{"compound": "wurtzite GaN", "space_group": "P63mc, No. 186", "system": "S_{N}-V_{Ga}, charge 0, spin 1, about C1 symmetry, nucleus: Ga with 4 N at 1.92 to 1.95 Å, 1.93 Å from the atom with the most spin", "method": "PBEsol on HSE06 geometries", "remark": "the isotropic part lacks core polarization", "⁶⁹Ga isotropic hyperfine coupling [MHz]": -41.3, "b(⁶⁹Ga) (axial hf term, A∥ = a + 2b) [MHz]": -0.14}